amorphous Ta2O5 with 4.7 OH per nm², reaction O-H* + Hf(NMe2)4 → O-Hf(NMe2)3* + HNMe2 (Hf(NMe2)4 = tetrakis(dimethylamido)hafnium) at a full inhibitor layer of butanethiol (bound by BuSH + OH* → C4H9S* + H2O; 3.1 per nm²), less one molecule per cell,, 1.27 nm² cell, gas at 10 Pa by transition-state theory on ωB97M-V//r²SCAN+rVV10 (remark: not checked against measurements; an upper limit; one patch of a glass that a learned potential made; other bonds change too; the slab has a lower form; with estimated vibrations) → log10 of the net rate per site in s⁻¹, ignoring competing reactions (150 °C) 4.1, log10 of the net rate per site in s⁻¹, ignoring competing reactions (250 °C) 4.1, log10 of the net rate per site in s⁻¹, ignoring competing reactions (350 °C) 4.0